{"compound": "Ta3V2B6", "space_group": "Cmmm, orthorhombic", "method": "r2SCAN", "rigidity modulus [GPa]": 234, "Young's modulus E [GPa]": 557, "Poisson's ratio": 0.19, "ρ [g/cm³]": 10.8, "inverse volume compressibility [GPa]": 298, "A_U": 0.08}
{"compound": "Ba2CaAu4Sn3", "space_group": "P-4m2, tetragonal", "method": "r2SCAN", "real part ε_1 of the complex permittivity for 633 nm light": 0.07, "ε″(633 nm)": 20}